Crystal & Symmetry & Theory & Result \\
\hline
KCoTiS$_3$ & P2$_1$/m, no. 11 & r2SCAN & EFG V$_{zz}$ (K) -1.71 ×10²¹ V/m²; η of the EFG at K 0.46; size of the K NMR quadrupolar coupling C$_Q$ 2.49 MHz; maximum potassium nuclear quadrupole resonance (NQR) frequency 1.29 MHz; EFG V$_{zz}$ (Co) 2.31 ×10²¹ V/m²; η of the EFG at Co 0.63 \\
Y$_2$Zn$_3$Ge & Pmm2, no. 25 & r2SCAN & reflectivity (450 nm) 32 %; reflectivity (550 nm) 41 %; reflectivity (633 nm) 50 %; reflectivity (650 nm) 50 % \\
Gd4IrIn & F-43m & r2SCAN & bulk modulus K 65 GPa \\
Mg$_5$Sn$_2$Ge$_2$ & Cmce, no. 64 & r2SCAN & absorptive part of the interband relative permittivity at 3 eV 21; absorptive part of the interband relative permittivity at 5 eV 4.4 \\